## Ti(CH$_3$)$_2$/C49-TiSi$_2$(021) (Si-terminated, a < c < b)
rev-vdW-DF2 results
remark: a bond is so stretched that an adsorbate may be little more than its pieces
shortest bond from adsorbate Ti to surface Si: 2.53 Å
shortest bond from adsorbate Ti to surface Ti: 2.75 Å
shortest bond from adsorbate C to surface Si: 1.96 Å
Ti-C bond length within the adsorbate: 2.26 Å
longest C-H bond length within the adsorbate: 1.13 Å